## Ag5Al4 [Immm], -1.2% biaxial strain in the (010) plane
EAM (force field) results
volume: 16.6 Å³/atom